DFT results

gas-phase oxidative addition Mo(EtCp)2 + CH3OH → MoH(CH3O)(EtCp)2
functional: ωB97M-V//ωB97X-D3(BJ)
Eckart tunneling correction factor for the highest transition state on the singlet pathway at 100 °C: 3.7
Eckart tunneling correction factor for the highest transition state on the singlet pathway at 200 °C: 2.2
Eckart tunneling correction factor for the highest transition state on the singlet pathway at 300 °C: 1.7
Eckart tunneling correction factor for the highest transition state on the singlet pathway at 400 °C: 1.4

reaction of SiH2Cl2 with CH3CH2OH to form SiHCl2OCH2CH3 and H2 in the gas phase
functional: ωB97M-V//ωB97X-D3(BJ)
Eckart tunneling correction factor for the highest transition state at 100 °C: 4.1
Eckart tunneling correction factor for the highest transition state at 200 °C: 2.2
Eckart tunneling correction factor for the highest transition state at 300 °C: 1.7
Eckart tunneling correction factor for the highest transition state at 400 °C: 1.4

abstraction reaction SiH(CH3)3 + Cl → Si(CH3)3 + HCl in the gas phase
functional: ωB97M-V//ωB97X-D3(BJ)
Eckart tunneling correction factor for the highest transition state at 100 °C: 1
Eckart tunneling correction factor for the highest transition state at 200 °C: 1
Eckart tunneling correction factor for the highest transition state at 300 °C: 1
Eckart tunneling correction factor for the highest transition state at 400 °C: 1

oxidative addition Mo(CH2CHCHCH2)2(g) + H2O(g) → MoH(CH2CHCHCH2)2(OH)(g)
functional: ωB97M-V//ωB97X-D3(BJ)
Eckart tunneling correction factor for the highest transition state on the singlet pathway at 100 °C: 3.3
Eckart tunneling correction factor for the highest transition state on the singlet pathway at 200 °C: 2
Eckart tunneling correction factor for the highest transition state on the singlet pathway at 300 °C: 1.6
Eckart tunneling correction factor for the highest transition state on the singlet pathway at 400 °C: 1.4

ligand redistribution Pt(CH3)2F4(g) + Al(CH3)3(g) → Pt(CH3)3F3(g) + Al(CH3)2F(g)
functional: ωB97M-V//ωB97X-D3(BJ)
Eckart tunneling correction factor for the highest transition state at 100 °C: 1
Eckart tunneling correction factor for the highest transition state at 200 °C: 1
Eckart tunneling correction factor for the highest transition state at 300 °C: 1
Eckart tunneling correction factor for the highest transition state at 400 °C: 1

the gas-phase protolysis WO2ClI + HI → WO2I2 + HCl
functional: ωB97M-V//ωB97X-D3(BJ)
Eckart tunneling correction factor for the highest transition state at 100 °C: 1.3
Eckart tunneling correction factor for the highest transition state at 200 °C: 1.2
Eckart tunneling correction factor for the highest transition state at 300 °C: 1.1
Eckart tunneling correction factor for the highest transition state at 400 °C: 1.1

ligand redistribution RhCl(PF3)2(g) + SiH(CH3)3(g) → RhH(PF3)2(g) + SiCl(CH3)3(g)
functional: ωB97M-V//ωB97X-D3(BJ)
Eckart tunneling correction factor for the highest transition state at 100 °C: 1
Eckart tunneling correction factor for the highest transition state at 200 °C: 1
Eckart tunneling correction factor for the highest transition state at 300 °C: 1
Eckart tunneling correction factor for the highest transition state at 400 °C: 1